DFT results

HISS gives the point defect Nᵢ in wurtzite aluminum nitride in P6₃mc (spin-polarized, total moment 1 μB at charge state 0 and 0 μB at charge state -1) a generalised configuration coordinate offset ΔQ between the 0 and -1 charge states of 3.47 amu^½ Å and a maximum ionic displacement between the 0 and -1 charge states of 0.53 Å. hybrid DFT (HSE06) gives F on O's site next to a vacancy of Zn in wurtzite ZnO in P63mc (net spin 1 μB at charge 0 and 0 μB at charge -1) a generalised configuration coordinate offset ΔQ between the 0 and -1 charge states of 2.48 amu^½ Å and a maximum ionic displacement between the 0 and -1 charge states of 0.15 Å. DFT (r2SCAN) predicts that the Mg_Si–B_Si pair in 4H-silicon carbide (kk configuration on Si sites, total magnetic moment 2 μ_B for q = +1 and 3 μ_B for q = 0) (remark: the spin is unsure; one charge would lose its carrier to a band) has a generalised configuration coordinate offset ΔQ between the +1 and 0 charge states of 1.11 amu^½ Å and a maximum ionic displacement between the +1 and 0 charge states of 0.21 Å. hybrid DFT (HSE06) predicts that a near-interface H interstitial at Si₃N₄ on GaN(11̄00) (5.8 Å into the GaN from interface 2, bonded to 1 Ga + 1 N at charge +1, bonded to 3 Ga at charge -1) (remark: one site in one model; this method missed its lab check; includes rebonding) has a mass-weighted structural difference between the equilibrium geometries in charge states +1 and -1 of 7.4 amu^½ Å. hybrid DFT (HSE06) predicts that Zn_Al point defect close to the interface of amorphous Al₂O₃ on amorphous In₃GaZn₂O₈ (4-coordinated site (all O) in amorphous Al₂O₃, 1.3 Å away from interface 1) (remark: one site in one model; a metastable level; includes a wider rearrangement of the stack; involves a charge at which the stack's own anions bond to each other; this method missed its lab check; includes rebonding) has a mass-weighted structural difference between the equilibrium geometries in charge states +1 and 0 of 12.7 amu^½ Å. DFT (r2SCAN) gives the point defect As_B in zinc-blende boron arsenide (spin-polarized, total moment 1 μB at charge state +1 and 0 μB at charge state 0) a generalised configuration coordinate offset ΔQ between the +1 and 0 charge states of 0.64 amu^½ Å and a maximum ionic displacement between the +1 and 0 charge states of 0.03 Å. hybrid DFT (HSE06) predicts that the Va_O–Ba_Hf pair in monoclinic hafnium oxide (on O bonded to 3 Hf at 2.08 Å on average, magnetization 1 μB per cell at charge -1 and 0 μB per cell at charge -2) has a generalised configuration coordinate offset ΔQ between the -1 and -2 charge states of 2.95 amu^½ Å and a maximum ionic displacement between the -1 and -2 charge states of 0.16 Å. hybrid DFT (HSE06) gives the point defect Sn_Al in corundum (alumina) (spin-polarized, total moment 0 μB at charge state +1 and 1 μB at charge state 0) (remark: one charge is never the lowest (negative U)) a generalised configuration coordinate offset ΔQ between the +1 and 0 charge states of 2.53 amu^½ Å and a maximum ionic displacement between the +1 and 0 charge states of 0.19 Å.